In₄N₂AsSb in Pmm2, Te atom occupying an As lattice site, 1 in every 4 substituted
functional: r2SCAN
N(E) within ~0.4 eV of E_F: 0.211 states/eV per atom

EuCrO4 in I41/amd, (110) surface, 7.7 Å film
functional: r2SCAN
work function φ: 4.81 eV

Ga₄Ir₅Ru in P4/mmm
functional: PBEsol
bulk modulus K: 262 GPa

Al₂InNP₂ in I4̄m2, (100) surface, 5.6 Å thick layer
functional: r2SCAN
ionization potential (IP): 4.75 eV

HfSbSe₄ in C2/m, neutral missing Hf atom, cell size N_atoms = 36
functional: rev-vdW-DF2
N(E) within ~0.4 eV of E_F: 0.549 states/eV per atom

HfBe₂ in P6/mmm, (112̄0) surface, 7.5 Å thick layer
functional: optB86b-vdW
N(E) within ~0.2 eV of E_F: 1.016 states/eV per atom

In₉Mg₂Sr in P4/mmm, neutral missing In atom (site 1 of 4), cell size N_atoms = 24
functional: PBEsol
N(E) within ~0.4 eV of E_F: 0.445 states/eV per atom

ZrSrPI in R3m
functional: PET-OMat-S (machine-learned potential)
lowest optical phonon frequency at Γ (imaginary shown as negative): 68.76 cm-1

Mg2NbIn in P4/mmm, neutral In vacancy, 32-atom cell, from the pure elements
functional: vdW-DF2
energy of formation: 1.82 eV

K₂Po in Fm3̄m, neutral missing K atom, cell size N_atoms = 24
functional: r2SCAN
total spin magnetic moment of the cell: 1 μB
maximum local spin moment: 0.103 μB

Ni8B3C in P422
functional: HSE06
N(E) within ~0.4 eV of E_F: 0.361 states/eV per atom

MoTiGe in Pnma
functional: PET-OMat-S (machine-learned potential)
cell volume per atom: 16.0 A^3/atom

CaRhFeAsP in C2
functional: HSE06
N(E) within ~0.4 eV of E_F: 0.233 states/eV per atom

Ca₅SrS₆ in C2/m, (010) surface, 12.1 Å thick layer
functional: vdW-DF3-opt1
remark: doubtful: it includes the strain energy of another functional's geometry
surface energy: 1.14 J m-2

FeK₂GeTe₄ in I4̄2m, Cr atom occupying a Fe lattice site, 1 in every 4 substituted
functional: PBEsol
total spin magnetic moment of the cell: 14 μB
maximum local spin moment: 3.247 μB

Sc₆N₅ in C2/m
functional: r2SCAN
mean separation ⟨d⟩ between nitrogen and its 6 closest neighbors: 2.242 Å

ZnMg₄Ca₂ in R3̄m, (0001) surface, 22.2 Å thick layer
functional: HSEsol
work function φ: 3.87 eV

Pd4Ag5Sn3 in P3m1, Bi substituting for Sn (next to 6 Ag and 6 Sn), 1 in 12
functional: r2SCAN
remark: doubtful
ΔE_sub: 0.24 eV

GaIr₂W in P4/mmm, (110) surface, 6.0 Å thick layer
functional: r2SCAN+SOC
calculated E_gap: 0.00 eV

RaAg2SnSe4 in I222, (001) surface, 8.5 Å film
functional: BEEF-vdW
CBM depth below vacuum: 4.33 eV

GaHg₂AgS₄ in I4̄2m, Cu atom occupying an Ag lattice site, 1 in every 4 substituted
functional: LDA
calculated occupied-unoccupied gap: 0.000 eV

In₂CuCa in Cmcm, Zr atom occupying a Ca lattice site, 1 in every 8 substituted
functional: vdW-DF2
N(E) within ~0.4 eV of E_F: 0.410 states/eV per atom

BaRu2Ge2 in Fddd, (100) surface, 9.5 Å film
functional: HSE06
remark: doubtful: it includes the strain energy of another functional's geometry
surface energy: 1.40 J m-2

CdHgSeTe in Pmc21, (110) surface, 7.7 Å film
functional: PBEsol
ionization potential (IP): 5.28 eV